tungsten diselenide, PKA on the Se sublattice, 2H polytype, coordination 3 to W, 150-atom box at 0 K, r2SCAN+rVV10-relaxed lattice, recoil direction about 3° from [0001], 47° away from a neighbour bond, impact parameter 0.2 Å relative to the Se atom 3.3 Å ahead; r²SCAN molecular dynamics; farthest excursion of the struck atom (after a recoil of 6.91 eV) 0.84 Å; farthest excursion of the struck atom (after a recoil of 11.9 eV) 1.10 Å; farthest excursion of the struck atom (after a recoil of 20.6 eV) 2.20 Å; farthest excursion of the struck atom (after a recoil of 24.8 eV) 2.28 Å; farthest excursion of the struck atom (after a recoil of 29.7 eV) 2.14 Å; farthest excursion of the struck atom (after a recoil of 35.7 eV) 2.35 Å